Calculated properties

1. SnSe2O6 [Pa-3]: SevenNet-l3i5 (machine-learned potential) volume 16.7 Å³ per atom
2. YCr2SbO6 [C2/c]: PBE+U magnetic moment 0.00 μB per atom